Computed values

transition-state theory on RPBE with rev-vdW-DF2's prefactor run on Na adatom on bare RuAl(110) (remark: the same calculation in r2SCAN+rVV10 missed its lab check on barriers; only a scale, as the barrier is under 3 kT) finished: rate per path of hopping in the second easiest direction (250 °C) = 1.1e+11 s⁻¹, rate per path of hopping in the second easiest direction (400 °C) = 2.1e+11 s⁻¹
transition-state theory on RPBE with PBEsol's prefactor run on individual Si atom on the (110) surface of Rh (remark: the same calculation in r2SCAN+rVV10 missed its lab check on barriers) finished: rate per path of hopping in the second easiest direction (25 °C) = 1.1e-09 s⁻¹, rate per path of hopping in the second easiest direction (100 °C) = 2.3e-05 s⁻¹, rate per path of hopping in the second easiest direction (250 °C) = 2.0 s⁻¹, rate per path of hopping in the second easiest direction (400 °C) = 1100 s⁻¹
transition-state theory on r²SCAN+rVV10 run on a single Pt adatom on Cu(110) under 1.5% of biaxial tension (remark: not checked against measurements) finished: rate per path of hopping in the second easiest direction (25 °C) = 4.1e-23 s⁻¹, rate per path of hopping in the second easiest direction (100 °C) = 3.8e-16 s⁻¹, rate per path of hopping in the second easiest direction (250 °C) = 3.3e-08 s⁻¹, rate per path of hopping in the second easiest direction (400 °C) = 0.00083 s⁻¹
transition-state theory on PBEsol with r²SCAN+rVV10's prefactor run on single Na atom adsorbed on bare Ge(100) in the p(2×2) asymmetric-dimer reconstruction (remark: the same calculation in r2SCAN+rVV10 missed its lab check on barriers; it lies within the top layers, so is no ordinary adatom) finished: rate per path of hopping in the second easiest direction (25 °C) = 2.5e+07 s⁻¹, rate per path of hopping in the second easiest direction (100 °C) = 2.2e+08 s⁻¹, rate per path of hopping in the second easiest direction (250 °C) = 2.7e+09 s⁻¹, rate per path of hopping in the second easiest direction (400 °C) = 1.1e+10 s⁻¹